Calculated properties

[TASK] an O vacancy near the interface of amorphous ZrO2 on amorphous Al2O3, 1.1 Å into the amorphous Al2O3 from interface 2, at a site bonded to 2 Al + 1 Zr (remark: one site in one model; a metastable level in HSE06; the same calculation in HSE06 missed its lab check): transition level above valence band of amorphous ZrO2 (+1/0) = 3.29 eV